Computed values

* CsKPdC$_2$ [P4$_1$2$_1$2, tetragonal]: r2SCAN incompressibility 34 GPa
* Ag$_2$ZnGeTe$_4$ [P3m1, trigonal]: Boltzmann equation in r2SCAN+rVV10 r2SCAN BTE mode-averaged phonon linewidth normalized by frequency at 300 K 8.92 %
* Pb$_4$TeF$_6$ [R-3m, rhombohedral], (01-15) facet: r2SCAN+rVV10 ionization potential 4.9 eV
* Sc$_3$Hf$_4$N$_8$ [C2/m, monoclinic]: r2SCAN formation energy from the elements -2.0 eV atom⁻¹